Relaxed structures from a DFT study of these cases:
- Ba2TiO4 (Cmcm)
- Ruddlesden-Popper Ba2TiO4; stress-free
- perovskite BaTiO3; stress-free
- rock-salt BaO; stress-free

They can include metastable forms, forms that only their symmetry keeps from distorting, and reference structures, such as a clean host or a free molecule. Many lattices were held, and may come from another functional. Learned potentials proposed many of the starting structures, and made any amorphous part.

A crystal, started in the Ruddlesden–Popper n = 1 structure (Ba2TiO4), relaxed in PBEsol with the lattice free:
{"group": "Fmm2", "cell": {"a": 5.635, "b": 13.199, "c": 5.638}, "sites": [["Ba", "8c", 0, 0.1446, 0.4996], ["O", "8c", 0, 0.1491, 0.0072], ["O", "8d", 0.2479, 0, 0.7563], ["Ti", "4a", 0, 0, 0.9931]]}

A crystal, started in the Ruddlesden–Popper n = 1 structure (Ba2TiO4), relaxed in PBEsol with the lattice free:
{"group": "Pmn2_1", "cell": {"a": 13.2, "b": 3.986, "c": 3.985}, "sites": [["Ba", "4b", 0.1446, 0.7483, 0.9937], ["O", "2a", 0, 0.2539, 0.0021], ["O", "2a", 0, 0.7577, 0.4981], ["O", "4b", 0.1491, 0.2563, 0.501], ["Ti", "2a", 0, 0.2419, 0.4876]]}

A crystal, started in the Ruddlesden–Popper n = 1 structure (Ba2TiO4), relaxed in r2SCAN+rVV10 with the lattice free:
{"group": "Pmn2_1", "cell": {"a": 13.276, "b": 4.001, "c": 3.999}, "sites": [["Ba", "4b", 0.1452, 0.2513, 0.4987], ["O", "2a", 0, 0.2406, 0.9938], ["O", "2a", 0, 0.7456, 0.4887], ["O", "4b", 0.1485, 0.7435, 0.9912], ["Ti", "2a", 0, 0.7591, 0.0063]]}
